We ran r2SCAN+rVV10 on barium copper silicide (BaCuSi) [P6₃/mmc] and found that its net spin moment is 0.00 Bohr magnetons per atom.

We ran optB86b-vdW on WZnO₂Cl₄ [Cm] and found that its mean atomic volume is 22.3 Å³/atom.

When Na2Ca(CO3)2 [R-3] is calculated with r2SCAN, the εs is 6.8.

When CdZnTe2 [R3m] is calculated with r2SCAN+rVV10, the bulk modulus is 46 GPa, the elastic shear modulus is 18 GPa and the elastic modulus (E) is 48 GPa.

When RbInSe₂O₆ [P-3m1] is calculated with HSE06, the net spin moment is 0.00 Bohr magnetons per atom.

When intermetallic RhPb₂ [Fm-3m] is calculated with PBEsol with the coupling to phonons, the electronic specific heat coefficient γ is 5.36 mJ/(mol K²).

When rubidium gold sulfide (RbAuS) [Cmcm] is calculated with HSE06, the calculated bandgap energy is 2.92 eV.

We ran r2SCAN+rVV10 on barium lead hafnium sulfide (BaPbHf₂S₆) [Pmn2₁] and found that its lowest optical phonon frequency ω_opt(Γ) is 36 cm⁻¹ and its highest phonon frequency at Γ with the non-analytical term correction is 431 cm⁻¹.

When NaYO2 [R-3m] (temperature: 300, grain: 20) is calculated with r2SCAN, the κL along the highest-κ direction at 300 K (r2SCAN, BTE) is 10.32 W m⁻¹ K⁻¹, the κL (avg., isotopically pure, 300 K, r2SCAN-BTE) is 8.31 W m⁻¹ K⁻¹, the 4-phonon to total scattering rate ratio for heat-carrying modes (phonon BTE, r2SCAN, 300 K) is 12 % and the phonon MFP at 50% of cumulative κL at 300 K from the Boltzmann transport equation with r2SCAN is 20.8 nm.

When intermetallic Ta₄Cu₃ [P6/mmm] (no spin) is calculated with r2SCAN, the D_calc is 14.33 g/cc, the cohesive energy (E_coh) is 6.20 eV atom⁻¹ and the density of states at the Fermi level is 0.68 per eV per atom.

We ran r2SCAN on yttrium gallium hydride (YGaH₂) [Cmcm] and found that its mean atomic volume is 12.0 Å³/atom.

We ran Boltzmann equation in PET-MAD, on a structure that the potential relaxed and DFT didn't on SrBrCl [Pnma] (temperature: 300) and found that its relative coherence contribution to the lattice thermal conductivity at 300 K (BTE, machine-learned potential) is 18 %, its τ_4ph⁻¹/τ_tot⁻¹ for heat-carrying phonons at T = 300 K (machine-learned potential, Boltzmann equation) is 16 % and its Λ50 at 300 K (phonon BTE, MLIP) is 6.7 nm.

When ordered GeBr₀.₅Cl₁.₅ [P2₁/m] is calculated with HSE06, the calculated bandgap energy is 3.41 eV.

When Dy2Sc3S6 [P-31c] is calculated with r2SCAN, the solar-weighted absorptance of a planar surface is 65 %, the light transmittance τv of a layer of thickness 200 nm under daylight illumination is 5 % and the ratio of the two largest principal plasma energies (smaller/larger) is 1.

When calcium palladium titanium oxide (Ca₂PdTiO₆) [R3] is calculated with r2SCAN, the net spin moment is 0.00 Bohr magnetons per atom.

When mercury oxide (Hg₃O) [P-1] (no spin) is calculated with r2SCAN+rVV10, the D_calc is 12.89 g/cc, the cohesive energy (E_coh) is 1.45 eV atom⁻¹ and the density of states at the Fermi level is 0.188 per eV per atom.